When Sn_Si in C54-TiSi2(131) (Si/Ti termination, site depth 2.8 Å) (axes a < b < c) is calculated with r²SCAN+rVV10 on rescaled rev-vdW-DF2 geometries (remark: the same calculation in rev-vdW-DF2 missed its lab check on pure metals), the substitution energy referenced to solid α-Sn and solid Si is 1.43 eV and the segregation energy relative to the equivalent site 4.6 Å below the surface (negative if this site is favored) is 0.08 eV.